Calculated properties

Formula & Method & Activation energy from the adsorbed reactant [eV] & E$_a$,app (from the gas-phase reactant) [eV] \\
\hline
CH$_3$C(CH$_2$)CH$_3$* → CH$_3$C(CH)CH$_3$* + H* on Ru(0001) & RPBE//rev-vdW-DF2 & 0.28 & 0.13 \\